Computed values

Compound & Space group & Theory & Result \\
\hline
PbYbF5 & C2/c & r2SCAN meta-GGA & magnetisation 0.12 T \\
C5H11N2O5P & P-1 & r²SCAN+rVV10 & shear modulus 7.1 GPa; Young's modulus 19.1 GPa; Poisson ratio 0.35; density 1.63 g/cm³; hydrostatic bulk modulus 18.7 GPa; universal anisotropy index 2.9 \\